When Ti4Co7Ge6 (Im-3m, cubic) is calculated with AM05, the electronic DOS in a window of about ±0.4 eV centered on the Fermi energy is 0.634 states/eV per atom.

We ran GGA-PBE on KB2C6 (Amm2) (+1.5% uniaxial strain along [010]) (remark: doubtful) and found that its E_strained − E_unstrained is 2.907 meV/atom.

When MgZnO2 (P-3m1) (-1.2% uniaxial strain along [11-20]) is calculated with GGA-PBEsol, the average volume per atom is 9 Å³ per atom.

When Al4Se3S (P3m1) is calculated with PBEsol+D3, the computed E_gap is 1.1 eV.